DFT results

Q: What does PBEsol give for a titanium atom occupying a hafnium lattice site (TiHf) in HfIrAl5 [P4/mmm] (1 of 4 replaced)?
A: The substitution energy is 0.2 eV.

Q: What does BEEF-vdW give for the (101) surface of SrGaAlSe4 [P4/nbm] (9.6 Å film)?
A: The ionization potential is 5.9 eV.

Q: What does rVV10 give for a germanium atom occupying a gallium lattice site (GeGa) (site 5 of 7) in Ga7AlTe4Se4 [P3m1] (1 of 21 replaced)?
A: The substitution energy is 1.1 eV.

Task: estimate the HSE06 result for Al8As3PSb4 [R-3m] (remark: doubtful: it includes the strain energy of another functional's geometry).
Answer: formation energy -0.1 eV per atom

Task: estimate the PBEsol result for a (110) slab of HfRhCoGa [F-43m] (4.3-Å-thick slab) (remark: doubtful).
Answer: work function 4.2 eV

Task: estimate the r²SCAN result for Fe substituting for Ni (site 2 of 4) in Pd3Ni7 [P-6m2] (14.3% Fe).
Answer: density of states within about 0.4 eV of the Fermi level 1.205 states/eV per atom, spin polarisation near the Fermi level -61.81 %, net spin moment of the cell 8.232 μB and largest spin moment on one atom 2.990 μB

Task: estimate the PBEsol result for a (001) slab of ScZr2Co [Pnma] (8.5-Å-thick slab).
Answer: calculated band gap 0.0 eV

Q: What does PBEsol give for a neutral Cd vacancy (next to 1 Se and 3 Te) in Cd3Hg2Se2Te3 [Cm] (30-atom cell)?
A: The calculated gap between filled and empty levels is 0.000 eV.

Task: estimate the r2SCAN+SOC result for a (100) slab of TaNb6Mo2 [C2/m] (14.6-Å-thick slab) (remark: doubtful: it includes the strain energy of another functional's geometry).
Answer: surface energy 2.9 J/m²

Q: What does HSEsol give for a neutral selenium monovacancy (VSe) (4-fold site) in Cr3Se8 [R-3] (33-site supercell)?
A: The net spin moment of the cell is 26.02 μB and the largest spin moment on one atom is 3.255 μB.

Task: estimate the DD-r2SCANH result for chalcopyrite copper gallium disulfide [I-42d].
Answer: calculated widest gap near the Fermi level 2.239 eV and calculated gap between filled and empty levels 2.239 eV
Measurements on it find a band gap of 2.53 eV (chalcopyrite, 298 K, direct).

Task: estimate the PBEsol result for Pt9CuZn2 [P4/mmm].
Answer: density of states within about 0.4 eV of the Fermi level 0.761 states/eV per atom